Formula & Case & Method & Remark & Result \\
\hline
Al vacancy in the interfacial region of pseudomorphic Al0.5Ga0.5N on GaN(0001) & 4.1 Å into the Al0.5Ga0.5N from interface 1, the Ga face, (0001), of GaN against Al0.5Ga0.5N, at a site bonded to 4 N & TASK & one site in one model; one charge is only metastable; the defect moves or rebonds away from this site; a broken-symmetry spin state; the same calculation in HSE06 missed its lab check & transition level above valence band of GaN (+2/+1) -0.18 eV \\
Ga vacancy near the interface of coherently strained Al0.25Ga0.75N on GaN(0001) & 1.0 Å into the Al0.25Ga0.75N from interface 2, the N face, (000-1), of GaN against Al0.25Ga0.75N, at a site bonded to 4 N & HSE & one site in one model; this method missed its lab check & transition level above valence band of GaN (0/-1) 1.36 eV; transition level below conduction band of GaN (0/-1) 1.86 eV; transition level above valence band of Al0.25Ga0.75N (0/-1) 1.57 eV; transition level below conduction band of Al0.25Ga0.75N (0/-1) 2.14 eV; transition level above valence band of GaN (-1/-2) 1.75 eV; transition level below conduction band of GaN (-1/-2) 1.46 eV \\